Simulation summary

- SrAu₂SiSe₄ (C222₁, orthorhombic): r2SCAN meta-GGA ε∞ 7.55
- bismuth(III) azide (P1̄, triclinic): r²SCANh ε∞ 3.93, wavenumber of the lowest optical phonon at the Γ point 59 cm^-1, highest Γ-point phonon frequency including LO–TO splitting 2259 cm^-1
- PbSnTe₂ (R3̄m, rhombohedral): r2SCAN meta-GGA ε∞ 33.37 [experimental value: Pb0.50Sn0.50Te (alloy, NaCl type, Fm-3m): electronic permittivity = 39.3 (4.5e+20 carriers per cm³, 300 K, p-type, Drude fit, infrared reflectivity)]
- baddeleyite-type niobium(V) oxynitride (P2₁/c, monoclinic): r²SCANh ε∞ 8.62, wavenumber of the lowest optical phonon at the Γ point 154 cm^-1, highest Γ-point phonon frequency including LO–TO splitting 826 cm^-1
- m-lithium zirconium oxide: PBE0 ε∞ 3.67, wavenumber of the lowest optical phonon at the Γ point 73 cm^-1, highest Γ-point phonon frequency including LO–TO splitting 821 cm^-1
- Zr₃SiO₈ (I4̄2m, tetragonal): r²SCANh ε∞ 4.41, wavenumber of the lowest optical phonon at the Γ point 132 cm^-1, highest Γ-point phonon frequency including LO–TO splitting 941 cm^-1
- CuGaTeS (Cc, monoclinic): HSEsol ε∞ 8.18, wavenumber of the lowest optical phonon at the Γ point 69 cm^-1, highest Γ-point phonon frequency including LO–TO splitting 369 cm^-1
- Ba₇W₄O₁₉ (C2/m, monoclinic): r²SCANh ε∞ 4.15, wavenumber of the lowest optical phonon at the Γ point 65 cm^-1, highest Γ-point phonon frequency including LO–TO splitting 876 cm^-1